* single Mn adatom on freestanding graphene with a six-atom vacancy where one complete ring is removed, in its adsorbed configuration: r²SCAN+rVV10 QB(Mn) 1.22 e, μ_Mn (Hirshfeld) 4.14 Bohr magnetons, total spin magnetic moment 3 Bohr magnetons, shortest Mn-C distance 1.94 Å